Sn at the Σ11 [1-10] symmetric tilt grain boundary with (113) boundary plane in fcc Rh (replacing Rh, 2.78 solute atoms per nm²) was studied in r²SCAN, where its min. Sn-Rh interatomic distance, d_min equals 2.71 angstrom, its Bader charge of the Sn solute equals 0.85 e and its Δδn (normal expansion, relative to clean GB) equals 0.10 angstrom.